DFT results

Q: What does DFT (r2SCAN) give for a freestanding [111]-oriented nanowire, 0.94 nm in diameter, of Mo in Im-3m (12 atoms per unit cell) (remark: magnetic here, unlike the bulk, perhaps spuriously)?
A: The mean change in bond length on relaxing from the ideal cut is -2.7 % and the largest distance between nuclei across the wire is 7.4 Å.

Q: What does DFT (r2SCAN) give for an O atom (bonded to 2 In and 2 Zn; 3.52 Å from the defect) at interstitial H (charge -1; as a hydroxyl; nearest metals Zn at 2.5 Å, Ga at 2.6 Å, Zn at 2.6 Å, Ga at 2.8 Å and In at 2.8 Å) in amorphous InGaZnO4 (cooled at 270 K/ps) (remark: such values missed their lab check; a learned potential made the glass; it may ionize in a larger cell; metals trap two of the electrons, and in HSE06 such forms are almost never as stable as charge +1)?
A: The quadrupole coupling C_Q of ¹⁷O is 2.08 MHz and the field-gradient asymmetry η is 0.51.

Task: estimate the ωB97M-V//ωB97X-D3(BJ) result for the gas-phase dissociative electron attachment e⁻ + Co(CO)4 → Co(CO)3⁻ + CO (remark: not checked against measurements; the double hybrid and the other functionals disagree).
Answer: thermochemical threshold energy at 0 K -0.20 eV

Q: What does LAK on r2SCAN geometries give for an H atom (of a hydroxyl; nearest O at 0.999 and 1.73 Å; its O has Ga at 1.91 Å (which has 4 O), Ga at 1.97 Å (5 O)) at interstitial H (charge +1; as a hydroxyl; nearest metals Ga at 2.3 Å, Ga at 2.4 Å, Ga at 2.5 Å, In at 3.1 Å and In at 3.2 Å) in amorphous ternary oxide containing indium and gallium in a mole ratio of 1 to 5 (remark: such values missed their lab check, which had only other elements; a learned potential made the glass)?
A: The quadrupole coupling C_Q of ²H is 0.195 MHz and the field-gradient asymmetry η is 0.08.